{"compound": "atomic F adsorbed on GaN(0001), with H on three in four of the top Ga atoms", "system": "coverage 0.95 per nm², reacted: on 1 Ga, H2 came loose from the slab, and in the surface 2 Ga-H bonds opened and 1 H-H bond formed", "method": "RPBE-D3//r2SCAN+rVV10", "remark": "not checked against measurements; the slab has an unscreened polarization field; other products may be lower", "ΔE_ads, reactive, from the gas phase (exothermic < 0) [eV]": -3.32}